DFT results

[MACE-MPA-0 (machine-learned potential)] LaCu2Si2 [Fmmm]: Hill shear modulus = 63.55 GPa, aggregate Young's modulus Y (VRH) = 157.1 GPa, second-order elastic constant C11 = 182.0 GPa, second-order elastic constant C12 = 35.83 GPa, second-order elastic constant C13 = 71.48 GPa, second-order elastic constant C33 = 175.7 GPa
[PET-OMAD-S (machine-learned potential)] InGa3Al4Sb7As [#1]: Hill shear modulus = 26.99 GPa, aggregate Young's modulus Y (VRH) = 68.44 GPa, ω_max(Γ) of the simulation cell = 328.8 cm-1, energy of mixing ΔE_mix (reference states: InGa3Al4As8 and InGa3Al4Sb8, both in space group C2) = 5.942 meV per atom, ν_VRH = 0.268, empirically estimated Vickers hardness = 4.075 GPa
[PBEsol] CaYAsS [#160]: Hill shear modulus = 45.68 GPa, aggregate Young's modulus Y (VRH) = 111.5 GPa, second-order elastic constant C11 = 127.2 GPa, second-order elastic constant C12 = 34.40 GPa, second-order elastic constant C13 = 41.19 GPa, second-order elastic constant C33 = 110.9 GPa
[PET-OMat-S (machine-learned potential)] Mg3Y2Co2 [#65]: Hill shear modulus = 27.57 GPa, aggregate Young's modulus Y (VRH) = 69.50 GPa, ν_VRH = 0.261, polycrystalline longitudinal sound velocity = 4.592 km s⁻¹, polycrystalline transverse sound velocity = 2.613 km s⁻¹, Debye temperature from elastic wave velocities = 310.2 K
[PET-MAD-S 1.6 (machine-learned potential)] Ba2GaSnAs [#11]: Hill shear modulus = 15.59 GPa, aggregate Young's modulus Y (VRH) = 39.60 GPa, ν_VRH = 0.270, polycrystalline longitudinal sound velocity = 3.163 km s⁻¹, polycrystalline transverse sound velocity = 1.774 km s⁻¹, Debye temperature from elastic wave velocities = 177.9 K
[Stillinger-Weber (force field)] Cd4HgS4Te [Imm2]: Hill shear modulus = 31.10 GPa, aggregate Young's modulus Y (VRH) = 79.20 GPa, ν_VRH = 0.274, polycrystalline longitudinal sound velocity = 4.194 km s⁻¹, polycrystalline transverse sound velocity = 2.341 km s⁻¹, Debye temperature from elastic wave velocities = 260.2 K
[PBEsol] Y3CuO6 [#2]: Hill shear modulus = 65.82 GPa, aggregate Young's modulus Y (VRH) = 172.2 GPa, ν_VRH = 0.308, polycrystalline longitudinal sound velocity = 6.508 km s⁻¹, polycrystalline transverse sound velocity = 3.429 km s⁻¹
[PET-OMat-S (machine-learned potential)] In3Ga5NAs7 [#1]: Hill shear modulus = 28.15 GPa, aggregate Young's modulus Y (VRH) = 72.08 GPa, ω_max(Γ) of the simulation cell = 407.1 cm-1, energy of mixing ΔE_mix (reference states: Ga8NAs7 and In8NAs7, both in space group R3) = 33.51 meV per atom, ν_VRH = 0.280, empirically estimated Vickers hardness = 4.250 GPa
[SevenNet-0 (machine-learned potential)] Mg8La [#139] (remark: doubtful: it relaxed to a cell whose proportions differ from the given one's by over 8%): Hill shear modulus = 12.64 GPa, aggregate Young's modulus Y (VRH) = 34.00 GPa, second-order elastic constant C11 = 53.65 GPa, second-order elastic constant C12 = 26.41 GPa, second-order elastic constant C13 = 30.54 GPa, second-order elastic constant C33 = 47.70 GPa
[PET-MAD-S 1.6 (machine-learned potential)] Nb3C2 [P4/mbm]: Hill shear modulus = 88.56 GPa, aggregate Young's modulus Y (VRH) = 235.3 GPa, second-order elastic constant C11 = 343.7 GPa, second-order elastic constant C12 = 239.3 GPa, second-order elastic constant C13 = 142.3 GPa, second-order elastic constant C33 = 338.1 GPa
[PET-OMat-S (machine-learned potential)] FeCo4Al3 [#123]: Hill shear modulus = 98.78 GPa, aggregate Young's modulus Y (VRH) = 248.7 GPa, second-order elastic constant C11 = 255.6 GPa, second-order elastic constant C12 = 128.9 GPa, second-order elastic constant C13 = 131.8 GPa, second-order elastic constant C33 = 249.6 GPa
[HSE06] MgGaAlS3Te [#1]: Hill shear modulus = 21.37 GPa, aggregate Young's modulus Y (VRH) = 54.37 GPa, ν_VRH = 0.272, polycrystalline longitudinal sound velocity = 4.543 km s⁻¹, polycrystalline transverse sound velocity = 2.541 km s⁻¹, Debye temperature from elastic wave velocities = 289.1 K
[PET-OMat-S (machine-learned potential)] Ta5W4Al [#123]: Hill shear modulus = 72.73 GPa, aggregate Young's modulus Y (VRH) = 196.3 GPa, second-order elastic constant C11 = 309.4 GPa, second-order elastic constant C12 = 175.4 GPa, second-order elastic constant C13 = 164.4 GPa, second-order elastic constant C33 = 326.6 GPa
[PET-OMAD-S (machine-learned potential)] W6Nb3Mo3Pt4 [Fmm2]: Hill shear modulus = 74.37 GPa, aggregate Young's modulus Y (VRH) = 203.8 GPa, ω_max(Γ) of the simulation cell = 231.5 cm-1, energy of mixing ΔE_mix (reference states: W3Mo3Pt2 and W3Nb3Pt2, both in space group P-4m2) = -3.499 meV per atom, ν_VRH = 0.370, polycrystalline longitudinal sound velocity = 4.716 km s⁻¹
[PBEsol] BaAl4O7 [#15]: Hill shear modulus = 46.87 GPa, aggregate Young's modulus Y (VRH) = 122.4 GPa, ν_VRH = 0.305
[SevenNet-l3i5 (machine-learned potential)] Fe5Co2Pd2Ni [P4/mmm]: Hill shear modulus = 55.59 GPa, aggregate Young's modulus Y (VRH) = 147.6 GPa, second-order elastic constant C11 = 221.6 GPa, second-order elastic constant C12 = 36.92 GPa, second-order elastic constant C13 = 156.7 GPa, second-order elastic constant C33 = 308.6 GPa